Computed values

r2SCAN+rVV10 gives a surface Ru atom (bonded to 9 Ru, and to Cl of the adsorbate; level with the adsorbate-free surface's top heavy atom; one of 11 alike) beside reacted SnCl4 (split into Sn (on Ru) and 4 × Cl (on Ru)) on adsorbate-free Ru (0001) facet (surface coverage 0.99 nm⁻²) (remark: other products may be lower) a minimum bond distance r_min(Ru–Ru) of 2.55 Å, a longest Ru–Ru bond of 2.75 Å and a substrate–adsorbate bond distance d(Ru–Cl) of 2.46 Å.